DFT results

Compound & Functional & Trap depth of the first electron [eV] & First-electron relaxation energy [eV] & Defect correlation energy U [eV] & E$_{binding}$ [eV] \\
\hline
threefold-coordinated oxygen vacancy adjacent to Sn in HfO$_2$ at Δμ(O) = −3 eV & VASP (PBEsol, Makov-Payne) & 1.80 & 1.35 & -0.512 & 0.393 \\